Simulation summary

r²SCAN+rVV10 with HSE06 band edges run on I-42d ZnSnAs2(100) on P-4m2 InGaP2(001) [zincblende (100)], fit 4 (remark: not checked against measurements) finished: valence band offset (ZnSnAs2 relative to InGaP2) = 0.51 eV, conduction band offset (ZnSnAs2 relative to InGaP2) = -0.62 eV